[LAK on r2SCAN geometries] low-density a-InGaZnO4 model with ρ = 4.75 g·cm⁻³, Zn atom (bonded to 3 O; 3.03 Å from the defect) at an O vacancy holding one H (charge +1; as H on metal; the missing O was bonded to 3 In; nearest metals In at 2.2 Å, In at 2.2 Å, In at 3.0 Å, Zn at 3.2 Å and In at 3.7 Å) (remark: such values missed their lab check; a learned potential made the glass): ⁶⁷Zn quadrupolar coupling constant C_Q = 54.5 MHz